Computed values

1. sapphire (aluminum(III) oxide), Pt_Al defect, charge 0, spin 1/2, about C1 symmetry, nucleus: O with 3 Al at 1.84 to 1.99 Å and 1 Pt at 2.00 Å, 2.0 Å from the atom with the most spin, mean of 2 alike: HSE ¹⁷O A-tensor eigenvalue of smallest magnitude -7.40 MHz, intermediate-magnitude principal value of the ¹⁷O hyperfine tensor -7.54 MHz, ¹⁷O HFC principal value Aii (greatest in magnitude) -16.7 MHz, core spin-polarisation contribution to A_iso(¹⁷O) 1.66 MHz
2. m-zirconium(IV) oxide, S_O defect, charge -1, spin 1/2, on the O site with 3 Zr at a mean 2.09 Å, about C1 symmetry, nucleus: Zr with 7 O at 2.07 to 2.28 Å, 3.17 Å from the atom with the most spin: HSE local spin population from Voronoi analysis 0.169 electrons, s-projected spin magnetization within the atom's PAW sphere 0.011 electrons, net p-electron spin within the atom's projector augmented-wave sphere 0.001 electrons, d-orbital spin population in the atom's PAW sphere 0.119 electrons, f-orbital spin population in the atom's PAW sphere 0.001 electrons